Simulation summary

formula & space group & system & method & a-axis phonon thermal conductivity κph [W m-1 K-1] & phonon thermal conductivity along b [W m-1 K-1] & κph ∥ c [W m-1 K-1] \\
\hline
GdCuO2 & #194 & at a temperature of 300 K & r²SCAN & 16 & 16 & 18 \\